Calculated properties

Compound & Symmetry & System & Method & Electron affinity (EA) [eV] \\
\hline
Zr2N2O & I4/mmm & (101) surface, 3.8 Å film & HSE06 hybrid DFT & 1.7 \\
Cd4 Mn1 S4 Se1 & I-4, No. 82 & (100) facet, 4.6-Å-thick slab & HSE06 hybrid DFT & 4.4 \\
Bi1 Br5 Sr4 & C2/m, No. 12 & (100) facet, 9.2-Å-thick slab & HSE06 hybrid DFT & 1.7 \\
Ag1 Li1 O4 S1 & I-4, No. 82 & (100) facet, 12.7-Å-thick slab & HSE06 hybrid DFT & 3.3 \\
ordered BaSe$_{0.5}$Te$_{0.5}$ & P4/mmm, No. 123 & (110) facet, 16.9-Å-thick slab & r2SCAN meta-GGA & 2.4 \\
Cl2 Co1 O8 & - & Br$_{\mathrm{Cl}}$ center in a sheet, site fraction 1/6 & MS1 & 5.6 \\
Bi1 Lu1 O3 & R3c, No. 161 & (11-20) facet, 5.9-Å-thick slab & HISS & 1.5 \\
As2 Se1 Te2 & R-3m, No. 166 & 2D slab, layer number N = 1 & LAK & 3.8 \\
Ag1 K1 Se1 & P4/nmm, No. 129 & (100) facet, 17.8-Å-thick slab & BLYP & 2.9 \\
RaSr2F6 & I4/mmm & (100) surface, 8.4 Å film & r2SCAN meta-GGA & 0.6 \\